SCAN gives InBNSb [R3m] a heat of formation of 0.05 eV/atom.